Calculated properties

formula	symmetry	functional	volume [Å³/atom]
Mo4SiSe8	F-43m	r2SCAN+rVV10	20.1
Na3V5O14	P-1	r2SCAN+rVV10	12.2
Ti5Al8B26	P6/mmm	DFT (r2SCAN)	8.5
Mg2Ga2(CN2)5	P-1	r2SCANh	13.3
LuB3O6	Cc	DFT (r2SCAN)	10.8
Ga3AsS3	P6_3mc	r2SCAN+rVV10	21.8
CsGaSBr2	P-1	hybrid DFT (HSE06)	39.9
In3As2P	Imm2	r2SCAN+rVV10	27.2